[r2SCAN+D3(BJ)] AlInB₆N₆P₂ in C2, No. 5 (remark: doubtful: the cell and its end members may not have kept one structure): ΔH_mix relative to AlB₃N₃P (Imm2) and InB₃N₃P (Imm2) = -30.27 meV atom⁻¹